Sc at the Σ5 [001] symmetric tilt grain boundary with (210) boundary plane in fcc Ir, 1.21 solute atoms/nm² | DFT (PBEsol) (remark: the same calculation in r2SCAN missed its lab check) | lowest segregation energy E<sub>seg</sub>,min with respect to the most stable solute site in bulk Ir (negative if bound): -0.81 eV